When GaInCoO4 (R3m) is calculated with r2SCAN+U, the formation energy is -1.8 eV/atom.